Computed values

Pt2Si (space group I4/mmm); RPBE + defect scattering theory (remark: not checked against measurements; spin-orbit coupling would change it); Δρ$_{0}$ per at.% excess Pt, Si-vacancy-compensated, dilute limit: 8.01 micro-ohm cm
Pt$_{2}$Al$_{3}$ intermetallic (space group P$\bar{3}$m1); r2SCAN + defect scattering theory (remark: not checked against measurements; spin-orbit coupling would change it); Δρ$_{0}$/Δc for excess Pt incorporated as interstitial Pt, c in at.%, c → 0: 28.8 micro-ohm cm
platinum dialuminide (space group Fm$\bar{3}$m); RPBE + defect scattering theory (remark: not checked against measurements; spin-orbit coupling would change it); Δρ$_{0}$/Δc for excess Pt incorporated as interstitial Pt, c in at.%, c → 0: 6.31 micro-ohm cm